Computed values

compound; symmetry; expt.; theory; cohesive energy [eV/atom]
kesterite-type Cu₂ZnSiS₄; -; -; AFQMC; 3.915
K₂InCl₃; Immm, no. 71; -; AFQMC; 3.213
ZnTe; R3̄m, no. 166; ZnTe (F-43m): cohesive energy = 2.4 eV per atom; AFQMC; 2.356
Sr2AuP; R3m; -; AFQMC; 3.533
NaAuC₂; P4/mmm, no. 123; -; AFQMC; 4.715
AlSF; P3m1, no. 156; -; AFQMC; 4.717
Mg2C; Fm-3m; -; AFQMC; 3.403
wurtzite AlN; P63mc; cohesive energy = 267 kcal/mol; AFQMC; 5.857
Na₃HCl₂; P3̄m1, no. 164; -; AFQMC; 2.879
Ga₂BN₂As; Imm2, no. 44; -; AFQMC; 4.475
S; P3₂21, no. 154; S (Fddd): cohesive energy = 2.88 eV per atom (heat of sublimation at 298 K); AFQMC; 2.961